Calculated properties

V₃W₅ (Im-3m), vanadium 2p core state, reference: vanadium, in space group 229 | DFT-r2SCAN | electron binding energy with the Fermi level taken as zero 512.33 eV | binding energy shift ΔEB 0.23 eV | initial-state component of the XPS chemical shift 0.08 eV | final-state screening contribution to the chemical shift 0.15 eV
TiMo₃N₄ (Pm-3m), nitrogen 1s core state, reference: TiN, in space group 225 | DFT-r2SCAN | electron binding energy with the Fermi level taken as zero 397.51 eV | binding energy shift ΔEB 0.34 eV | initial-state component of the XPS chemical shift 0.62 eV | final-state screening contribution to the chemical shift -0.28 eV
MnFeAl₂ (P4/mmm), manganese 2p core state, reference: ferromagnetic MnP, in space group 62 | DFT-r2SCAN | electron binding energy with the Fermi level taken as zero 638.46 eV | binding energy shift ΔEB -0.24 eV | initial-state component of the XPS chemical shift -0.63 eV | final-state screening contribution to the chemical shift 0.39 eV
Ti₃Zn₃N (Fd-3m), titanium 2p core state, reference: titanium, in space group 194 | DFT-r2SCAN | electron binding energy with the Fermi level taken as zero 453.90 eV | binding energy shift ΔEB 0.10 eV | initial-state component of the XPS chemical shift 0.12 eV | final-state screening contribution to the chemical shift -0.03 eV
V₃S₄ (C2/m), vanadium 2p core state, reference: vanadium, in space group 229 | DFT-r2SCAN | electron binding energy with the Fermi level taken as zero 512.35 eV | binding energy shift ΔEB 0.25 eV | initial-state component of the XPS chemical shift 0.34 eV | final-state screening contribution to the chemical shift -0.09 eV
L12 Pt3Sn (Pm-3m), Pt 4f core level, reference: platinum, in space group 225 | DFT-r2SCAN | electron binding energy with the Fermi level taken as zero 71.51 eV | binding energy shift ΔEB 0.44 eV | initial-state component of the XPS chemical shift -0.08 eV | final-state screening contribution to the chemical shift 0.51 eV
Sc₂Ni₄Al₃ (Cmce), nickel 2p core state, reference: NiAl, in space group 221 | DFT-r2SCAN | electron binding energy with the Fermi level taken as zero 852.66 eV | binding energy shift ΔEB -0.14 eV | initial-state component of the XPS chemical shift -0.06 eV | final-state screening contribution to the chemical shift -0.09 eV
Mo₁₅S₁₉ (P6₃/m), sulfur 2p core state, reference: 2H-TaS2, in space group 194 | DFT-r2SCAN | electron binding energy with the Fermi level taken as zero 161.28 eV | binding energy shift ΔEB 0.47 eV | initial-state component of the XPS chemical shift 0.57 eV | final-state screening contribution to the chemical shift -0.10 eV